Simulation summary

Formula & Space group & Theory & Result \\
\hline
CdO$_6$Sb$_2$ & No. 162 & PBE & electron mass in the lightest direction 0.23 mₑ; electron mass in the heaviest direction 0.26 mₑ; density-of-states mass of the electrons 0.23 mₑ; electrons' distance to the next band at their edge 3.93 eV; electrons' least distance to the next band, among the states near their edge 3.83 eV; hole mass in the lightest direction 1.87 mₑ \\
PdSnY & No. 186 & r2SCAN & volume 22.4 Å³ per atom \\
As$_2$O$_7$Tl$_4$ & No. 164 & r2SCAN & hole mass in the heaviest direction 2.90 mₑ; holes' distance to the next band at their edge 0.75 eV; electrons' least distance to the next band, among the states near their edge 1.43 eV; holes' least distance to the next band, among the states near their edge 0.21 eV; distance from the electrons' edge to the other spin's 0.00 eV; distance from the holes' edge to the other spin's 0.00 eV \\
Li2PtO3 & C2/m & the Bethe-Salpeter equation (on r²SCAN's bands) & total oscillator strength of the first bright exciton 0.22 per nm³; height of the lowest singlet exciton above the lowest triplet 358.1 meV; best-polarised oscillator strength of the first bright exciton 0.7 per nm³; binding energy of the lowest singlet exciton by the Bethe-Salpeter equation 1.120 eV; height of the first bright exciton above the lowest singlet 823 meV \\
BeCu$_4$Hf & No. 160 & r2SCAN & density 9.86 g/cm³; energy above competing phases -10 meV/atom; cohesive energy 4.47 eV/atom; states at Fermi level 0.07 per eV per atom \\
KTa$_3$Te$_6$ & No. 12 & optB86b-vdW & density 7.55 g/cm³; states at Fermi level 0.236 per eV per atom \\
GeRuTe & No. 14 & r2SCAN & electronic permittivity 21.02; lowest optical vibration 74 cm⁻¹; highest vibration at Γ, with the longitudinal shift 281 cm⁻¹; mean Born charge of Ru -5.97 e; largest principal refractive index 4.94 \\
Te$_2$TiZr$_2$ & No. 139 & r²SCAN+D4 & volume 25.1 Å³ per atom \\